Cu<sub>3</sub>Sn (space group P6<sub>3</sub>/mmc), dilute Pd dopant | r²SCAN | Cu-site substitutional solution enthalpy of Pd: -0.80 eV | enthalpy of solution of Pd substituting for Cu at the solubility limit: 0.22 eV | Pd_Cu defect relaxation volume ΔV<sub>rel</sub>: 3.1 Å^3 | Pd_Cu–vacancy binding energy: -0.01 eV